compound, space group, method, ⟨q_Bader⟩(W) [e], ⟨q_Bader⟩(Mo) [e], ⟨q_Bader⟩(Cr) [e]
W7Mo4Cr, "P1, No. 1", DFT (r2SCAN), -0.12, 0.11, 0.41